DFT results

molybdenum mononitride (space group P63/mmc), +1.5% uniaxial deformation along [0001], cell otherwise fixed by DFT (PBEsol) -> intrinsic resistivity at 300 K 16.6 μΩ·cm
MoGeSi (space group P4/mmm) by DFT (PBEsol) -> intrinsic resistivity at 300 K 25.2 μΩ·cm